With LDA, we obtain for an NbOI2-type monolayer of TiOI2 (uniform polarization reversal at fixed lattice) (remark: not checked against measurements; rough, as the gap is nearly or fully closed; the gap closes away from the polar form, so it's sensitive to the k-mesh) a barrier to ferroelectric switching of 1.42 meV per 8-atom cell.